Computed values

HfSeTe, sheet, two layers, parallel, Te over Te / PBE+rVV10L (remark: doubtful) / E$_{vac}$ − E$_{F}$ 4.88 eV
CdSiSeTe$_{2}$, 2D slab, bilayer, 180° twist, Te on top of Te / rev-vdW-DF2 (remark: doubtful) / E$_{vac}$ − E$_{F}$ 4.74 eV